Calculated properties

[DFT (PBEsol)] molybdenum diboride (MoB2) [P6_3/mmc, no. 194], ε_biax = +4.5% in the (11-20) plane, all other strains zero: mean NN distance = 1.994 Å, shortest Mo nearest-neighbour distance = 2.332 Å, longest Mo–neighbour distance in the first coordination sphere = 2.418 Å
[rev-vdW-DF2] ReS4Ti [P-6m2, no. 187], at the lattice parameters of TiReSe4: DOS within ~0.2 eV of EF = 0.576 states/eV per atom, spin polarization near the Fermi level = 17.64 %, largest on-site spin moment = 0.089 μB
[HSE06@PBE] K2CO3 [P63/mmc]: computed band gap = 5.31 eV
[DFT (PBEsol)] rock-salt thallium monobromide, [001] axis strained uniaxially by +1.2%: lowest optical-branch frequency at the BZ center (negative for an imaginary mode) = 51.27 cm⁻¹, average high-frequency dielectric constant = 5.310 [measured: unstrained TlBr (CsCl type, Pm-3m): electronic permittivity 5.41]